Simulation summary

| compound | symmetry | theory | result |
|---|---|---|---|
| Er5Ru2O12 (erbium ruthenium oxide) | C2/m | r2SCAN meta-GGA | electron mass (at 4° from a) 3.4 m_e; electron mass (along b) 14 m_e; electron mass (at 4° from the normal to the ab plane) 17 m_e |
| lanthanum sulfide bromide | P2_1/c | r2SCAN+rVV10 | electron mass (along c) 0.60 m_e; electron mass (along b) 1.6 m_e |
| MnSeS | R3m | r2SCAN+rVV10 | electron mass (in the ab plane) 0.74 m_e; electron mass (along c) 6.2 m_e |
| Li3Tm3ZrS8 (lithium thulium zirconium sulfide) | R-3m | r2SCAN meta-GGA | electron mass (in the ab plane) 0.60 m_e; electron mass (along c) 1.1 m_e |
| potassium peroxochromate | I-42m | r2SCAN meta-GGA | electron mass (in the ab plane) 11 m_e; electron mass (along c) 20 m_e |
| ordered Ta0.5Nb0.5CoSn | Pm | r2SCAN meta-GGA | electron mass (along a) 1.4 m_e; electron mass (along b) 1.4 m_e; electron mass (normal to the ab plane) 1.4 m_e |
| Mn2TiS6 (manganese titanium sulfide) | P-3m1 | r2SCAN+rVV10 | electron mass (in the ab plane) 0.51 m_e; electron mass (along c) 47 m_e |
| C17H11N5O2 | P-1 | r2SCAN+rVV10 | electron mass (at 9° from the normal to the ac plane) 3.0 m_e; electron mass (at 2° from a) 5.6 m_e; electron mass (at 5° from the normal to the ab plane) 31 m_e |
| Cu3Nb2O8 | P-1 | r2SCAN meta-GGA | electron mass (at 24° from the normal to the bc plane) 1.5 m_e; electron mass (at 29° from the normal to the ac plane) 3.1 m_e; electron mass (at 26° from c) 33 m_e |
| K2Sb2SO4F6 | P2_1/c | r2SCAN meta-GGA | electron mass (at 24° from [101]) 2.2 m_e; electron mass (along b) 3.0 m_e; electron mass (at 16° from [10−1]) 45 m_e |
| GaAl2VO6 (gallium aluminum vanadium oxide) | R3 | r2SCAN+U | electron mass (in the ab plane) 18 m_e |
| KGaSe2 (potassium gallium selenide) | C2/c | r2SCAN+rVV10 | electron mass (at 3° from the normal to the ab plane) 0.37 m_e; electron mass (across that direction) 0.22 m_e |
| FrEuCl3 (francium europium chloride) | P4/mbm | r2SCAN+rVV10 | electron mass (in the ab plane) 0.37 m_e; electron mass (along c) 0.38 m_e |
| Mo2NCl8 | P2/c | r2SCAN+U+rVV10 | electron mass (at 3° from c) 19 m_e; electron mass (along b) 29 m_e |
| RbBiS2O8 | R-3 | r2SCAN meta-GGA | electron mass (in the ab plane) 1.7 m_e; electron mass (along c) 3.3 m_e |
| CoGaCrO4 (cobalt gallium chromium oxide) | P4_122 | r2SCAN+U | electron mass (in the ab plane) 1.3 m_e; electron mass (along c) 5.9 m_e |
| Sr3CaIrO6 (strontium calcium iridium oxide) | R-3c | r2SCAN meta-GGA | electron mass (in the ab plane) 4.1 m_e; electron mass (along c) 6.1 m_e |
| URb2O2Se2 | C2/m | r2SCAN+rVV10 | electron mass (along b) 3.3 m_e |
| monoclinic strontium carbide | - | r2SCAN meta-GGA | electron mass (at 33° from the normal to the ab plane) 0.38 m_e; electron mass (along b) 0.39 m_e; electron mass (at 33° from a) 1.6 m_e |
| Na2TlReCl8 (sodium thallium rhenium chloride) | P2/m | r2SCAN+rVV10 | electron mass (along [101]) 0.17 m_e; electron mass (along b) 1.4 m_e |
| CuGdBaSeS2 | Cmcm | r2SCAN+rVV10 | electron mass (along a) 0.41 m_e; electron mass (along c) 1.0 m_e; electron mass (along b) 1.1 m_e |
| K2BiUO6 (potassium bismuth uranium oxide) | P4/m | r2SCAN meta-GGA | electron mass (in the ab plane) 6.6 m_e; electron mass (along c) 1.4 m_e |
| SrCO3 | C2/m | r2SCAN meta-GGA | electron mass (along b) 0.61 m_e; electron mass (at 5° from the normal to the ab plane) 0.66 m_e; electron mass (at 5° from a) 1.0 m_e |
| Na2ZnRh2O6 (sodium zinc rhodium oxide) | C2/m | r2SCAN meta-GGA | electron mass (along b) 4.0 m_e; electron mass (at 3° from a) 5.4 m_e; electron mass (at 3° from the normal to the ab plane) 7.0 m_e |